At the r2SCAN+rVV10 level, Re2HfS3Se2Te in Cm ((001)-plane biaxial strain: -0.8%) shows a calculated VBM–CBM gap of 0.42 eV. At the HSE06 level, Sn4Si7C in Pm ((010)-plane biaxial strain: +2%) shows a calculated VBM–CBM gap of 0.00 eV. According to rev-vdW-DF2, AgC4P3 in Ima2 (remark: doubtful: the gap is so narrow that the bands may be crossed or inverted) has a calculated VBM–CBM gap of 0.07 eV. At the HSE06 level, SnCd3Te4 in Pm-3m shows a calculated VBM–CBM gap of 0.00 eV.